First-principles data

Within rev-vdW-DF2, the band of the Hf-Cl stretch of Cl bonded to Hf (mixed with the antisymmetric Hf-O stretch of OH bonded to two Hf; Hf-O stretch of OH bonded to two Hf; 2 modes per cell) at the reacting site before the step O-H* + O-HfCl3* → (O)2HfCl2* + HCl (earlier: HfCl4 binds at O-H and loses Cl as HCl) on a-HfO2 with 6.7 surface OH sites per nm² (1.2 nm² cell) (remark: such values missed their lab check in r2SCAN+rVV10; one small patch, and a learned potential made the glass; less sure, as it couples to atoms that were held) is found to have an intensity-weighted band centre (harmonic) of 362 1/cm.

The band of the antisymmetric deformation of CH3 bonded to C (4 modes per cell) at the reacting site after the step O-HfCl3* + iPrOH → O-HfCl2(OiPr)* + HCl (earlier: HfCl4 binds at O-H and loses Cl as HCl) on α-cristobalite SiO2(101) with a single-silanol density of 4.9 nm⁻² (1.6 nm² cell) was studied in rev-vdW-DF2 (remark: such values missed their lab check in r2SCAN+rVV10; the product may have lower forms), where its intensity-weighted band centre (harmonic) equals 1434 1/cm.

The band of the symmetric Hf-Cl stretch of Cl bonded to Hf and In (mixed with the Hf-P stretch of P bonded to Hf and three In; one mode per cell) at the reacting site after the step HfCl4 → HfCl3* + Cl* on clean InP(110) (1.5 nm² cell) was studied in DFT (PBEsol) (remark: the product may have lower forms), where its harmonic frequency ω equals 342 1/cm.

Within rev-vdW-DF2, the band of the wag of NH2 bonded to Si (2 modes per cell) at the reacting site before the step N-H* + Hf(NEtMe)4 → N-Hf(NEtMe)3* + HNEtMe on (2×1)-reconstructed Si(100) surface with each dimer capped by one NH2 and one H and all NH2 on the same side of the row (1.2 nm² cell) is found to have an intensity-weighted band centre (harmonic) of 525 1/cm.

Within r²SCAN+rVV10, the band of the Al-O stretch of O bonded to Al, Ga and Zn (mixed with the skeletal bend at Ga bonded to five O; one mode per cell) at the reacting site before the step O-AlMe(OiPr)* + H2O → O-Al(OH)(OiPr)* + CH4 (earlier: AlMe2(OiPr) monomer binds at O-H and loses Me as CH4) on a-InGaZnO4 with 6.9 surface OH sites per nm² (1.2 nm² cell) (remark: such values missed their lab check in r2SCAN+rVV10; one small patch, and a learned potential made the glass) is found to have a harmonic frequency ω of 852 1/cm and a harmonic vibrational frequency upon H-to-D isotopic substitution of 842 1/cm.

The band of the Al-N stretch of NH2 bonded to Al and Hf (mixed with the antisymmetric Al-N stretch of NH bonded to three Al; one mode per cell) at the reacting site after the step N-H* + HfCl4 → N-HfCl3* + HCl on (10-10) surface of AlN with one NH2 group bonded to each outermost aluminum and one hydrogen atom to each outermost nitrogen (0.9 nm² cell) was studied in rev-vdW-DF2 (remark: the product may have lower forms), where its harmonic frequency ω equals 607 1/cm.

Within PBEsol at r²SCAN's lattice, the C self-interstitial in 3C-SiC (3C polytype, charge +1, D2 but nearly D2d symmetry, local vibrational mode: the only one, mainly a stretch of C-C) is found to have a harmonic frequency ω of 1562 1/cm.

The band of the skeletal bend at CH bonded to two C (mixed with the C-C stretch of CH bonded to two C; the highest in wavenumber of 3 such; 2 modes per cell) at the reacting site after the step N-H* + SiPh(OMe)3 → N-SiPh(OMe)2* + MeOH on (0001) surface of β-Si3N4 bearing 6.0 NH2 and 6.0 NH per square nanometer (1.5 nm² cell) was studied in r²SCAN+rVV10 (remark: such values missed their lab check in r2SCAN+rVV10; the product may have lower forms), where its intensity-weighted band centre (harmonic) equals 1037 1/cm and its harmonic vibrational frequency upon H-to-D isotopic substitution equals 920 1/cm.

Within rev-vdW-DF2, the band of the bend of GeH bonded to Ge and two Si (2 modes per cell) at the reacting site after the step O-H* + Hf(NMe2)4 → O-Hf(NMe2)3* + HNMe2 on Si0.5Ge0.5(100), with OH on each dimer's Si and H on its Ge, on alternate sides of the row (1.2 nm² cell) (remark: one random arrangement of the alloy; the product may have lower forms) is found to have an intensity-weighted band centre (harmonic) of 538 1/cm.

Within rev-vdW-DF2, the band of the Hf-O stretch of O bonded to two Al and Hf (mixed with the Al-O stretch of O bonded to two Al and Hf; one mode per cell) at the reacting site after the step O-H* + HfCl4 → O-HfCl3* + HCl on hydroxyl-terminated α-Al2O3(0001) (15.3 μ-OH/nm²) (1.4 nm² cell) (remark: such values missed their lab check in r2SCAN+rVV10; the product may have lower forms) is found to have a harmonic frequency ω of 738 1/cm.

A pair made of Be incorporated on the Ga sublattice and B incorporated on the Ga sublattice in hexagonal GaN (charge 0, Cs symmetry, local vibrational mode: the 10th highest of 11, in a phonon gap) was studied in DFT (r2SCAN) (remark: its lab check passed, but had no case like this), where its harmonic frequency ω equals 438 1/cm and its harmonic local-mode frequency with boron-10 substituted for the defect's boron-11 atom equals 440 1/cm.